crystal  symmetry  theory  result
NaAgGeBr4  No. 74  r2SCAN+rVV10 shifted to the HSE06 gap  refractive index along the a axis at 589 nm 2.20; n (E ∥ b, λ = 589 nm) 2.21; real part of the refractive index for E ∥ c at 589 nm 2.25
CsAtF2  R-3m  r2SCAN shifted to the HSE06 gap + SOC  ordinary refractive index at 589 nm 1.60; real part of the refractive index for E ∥ c at 589 nm 1.72